First-principles data

crystal  symmetry  theory  result
InPdIrSc  F4̄3m  r²SCAN  reflectance (450 nm) 42 %; reflectance (550 nm) 40 %; reflectance (633 nm) 46 %; reflectance (650 nm) 47 %
Zn₃PtSc₃Si₂  P6̄2m  r²SCAN  electrons per atom (filled shells, Si 3p) 3.7; band centre from the Fermi level (filled shells, Si 3p) -2.82 eV
In₂PtPd₃La₂  P3m1  r²SCAN  shear modulus 32.6 GPa; Young's modulus 87.4 GPa; Poisson ratio 0.34; density 9.60 g/cm³; hydrostatic bulk modulus 90.9 GPa; universal anisotropy index 0.09
Hf2MoCo  P4/mmm  r²SCAN  volume 17.0 Å³ per atom
InAu₆Cu  P4/mmm  r²SCAN  permittivity at 633 nm (ε1) -9.0; permittivity at 633 nm (ε2) 3.9
RhNiRbS₃  P2₁/m  r²SCAN  distance to the next valence band of its spin 0.11 eV
LaSc4Te6  Cmcm  r2SCAN+rVV10  volume 27.9 Å³ per atom
Ti₃ScSb₂  I4mm  r²SCAN  interband ε2 (3 eV) 12; interband ε2 (5 eV) 8.2
CoC₆O₂N₆H₈  C2/m  r2SCAN+rVV10  density 1.78 g/cm³
Al₄NiYGe₂  R3̄m  r²SCAN  bulk modulus 95 GPa
Ag2Ga2Se3S  C2  r²SCAN  electron mass (at 11° from a) 0.13 m_e; electron mass (at 11° from the normal to the ab plane) 0.14 m_e; electron mass (along b) 0.14 m_e
Rh₃Fe₂  I4/mmm  r²SCAN  wavelength (dip in reflectance) 570 nm; reflectance (dip in reflectance) 58 %
Rh₉TiHf₂  P4/mmm  r²SCAN  plasma frequency 5.50 eV; rms Fermi velocity 4.61 ×10⁵ m/s; resistivity times mean free path 8.24 ×10⁻¹⁶ Ω m²; lowest plasma frequency 5.09 eV; highest plasma frequency 5.70 eV; resistivity times mean free path along best axis 7.64 ×10⁻¹⁶ Ω m²
ordered InSb₀.₅P₀.₅  I4̄2d  HSE06  calculated least direct gap 0.76 eV; calculated band gap with spin-orbit coupling 0.64 eV; calculated least direct gap with spin-orbit coupling 0.64 eV
BiZr₂  Cmcm  r²SCAN  states at Fermi level with spin-orbit coupling 0.70 per eV per atom
BiGa₂La  P4/mmm  r2SCAN+rVV10  resistivity times mean free path along worst axis 17.6 ×10⁻¹⁶ Ω m²